Calculated properties

Compound	Case	Theory	Remark	Result
bond-breaking step HCHO* → CH$_2$* + oxygen adatom on ruthenium (0001) with a preadsorbed CH$_3$ density of 5.9 nm⁻²	1.02 nm² of surface per periodic cell	RPBE//rev-vdW-DF2	not checked against measurements	reaction energy for separately adsorbed reactants and products -0.90 eV
reaction Rh(cod)* → Rh(cyclo[CCH$_2$CH$_2$CHCHCH$_2$CH$_2$CH])* + H* on Rh(100)	cod: 1,5-cyclooctadiene	optB88-vdW//rev-vdW-DF2	this method puts whole depositions too far uphill	reaction energy for separately adsorbed reactants and products 0.01 eV
Si(110) (rest of the surface covered with H)	reaction GeCl3* + H* → GeCl2* + HCl(g) (elimination from an adsorbed fragment; the group's Cl leaves with the other site's H) at two bonded surface atoms (Si-GeCl3 and Si-H), calculated in a cell of 1.25 square nanometers	rev-vdW-DF2//r2SCAN+rVV10	not checked against measurements	reaction energy ΔE with the products at infinite separation 2.06 eV; surface reaction energy before desorption of the gaseous product 1.91 eV; energy cost of releasing the product molecule from the surface into the gas phase 0.15 eV
the reaction Hf(cyclo[CCHCHCHCH])CpCl* → HfCpCl* + cyclo[CCHCHCHCH]* on Hf/N-terminated HfN(100)	-	optB88-vdW//rev-vdW-DF2	this method puts whole depositions too far uphill	reaction energy for separately adsorbed reactants and products 0.74 eV
dissociation of adsorbed CNH$_2$ into CNH* and H* on Si-terminated Mo$_5$Si$_3$(110)	-	r2SCAN+rVV10//rev-vdW-DF2	not checked against measurements	reaction energy for separately adsorbed reactants and products 0.38 eV
the reaction AlBrI3* → AlBrI2* + I* on Al-terminated D023-ZrAl3(110)	-	optB88-vdW//rev-vdW-DF2	this method puts whole depositions too far uphill	reaction energy for separately adsorbed reactants and products -1.21 eV
CH$_3$I* → CH$_3$* + I* on η2-CuAl(001) (Al/Cu-terminated, axis convention b < c < a)	-	optB88-vdW//rev-vdW-DF2	not checked against measurements	reaction energy for separately adsorbed reactants and products -2.07 eV
H-terminated Ge(111) (one H per surface Ge atom)	etch step (*Ge)SiH2F → *GeF + SiH2(g) (SiH2 leaving), computational cell spanning 1.25 nm² in the surface plane	r2SCAN+rVV10	this method missed its lab check on desorption; other bonds change too	reaction energy ΔE with the products at infinite separation 3.84 eV
decomposition of surface-bound CH$_3$C(CH$_2$)OH to surface-bound CH$_3$C(CH)OH and hydrogen adatom on Ir(100)	-	r2SCAN+rVV10//rev-vdW-DF2	not checked against measurements	reaction energy for separately adsorbed reactants and products -0.42 eV
the reaction SiH2CH3* → SiHCH3* + H* on Si-terminated ZrSi2(021) (axes c < a < b)	-	rev-vdW-DF2	not checked against measurements	reaction energy for separately adsorbed reactants and products -0.29 eV
reaction Cu(Cp)* → Cu(cyclo[CCHCHCHCH])* + H* on Al/Cu-terminated θ-CuAl2(101)	-	rev-vdW-DF2	this method puts whole depositions too far uphill	reaction energy for separately adsorbed reactants and products 0.53 eV
*Al(N(CH3)2)3 + *RuF5 → *Al(N(CH3)2)3F + *RuF4 step over the Al–Ru-terminated RuAl (110) facet	-	r2SCAN+rVV10//rev-vdW-DF2	this method puts whole depositions too far uphill; the energy of spin polarization is rev-vdW-DF2's; the slab's lower magnetic state isn't used	reaction energy for separately adsorbed reactants and products -1.39 eV
reaction Al(CH2CHCH2)(N(CH3)2)* → Al(N(CH3)2)* + CH2CHCH2* on Al-terminated NiAl(100)	-	r2SCAN+rVV10//rev-vdW-DF2	this method puts whole depositions too far uphill	reaction energy for separately adsorbed reactants and products -0.46 eV
scission of surface-bound Co(CO)$_3$(NO) into surface-bound Co(CO)$_3$ and NO on the Co/Si termination of CoSi$_2$(110)	-	r2SCAN+rVV10//rev-vdW-DF2	this method puts whole depositions too far uphill; a bond is so stretched that an adsorbate may be little more than its pieces; a ligand is bound by another atom than usual	reaction energy for separately adsorbed reactants and products -0.42 eV
decomposition of surface-bound BF$_2$ to surface-bound BF and fluorine adatom on Pt(111)	-	optB88-vdW//rev-vdW-DF2	not checked against measurements	reaction energy for separately adsorbed reactants and products 1.18 eV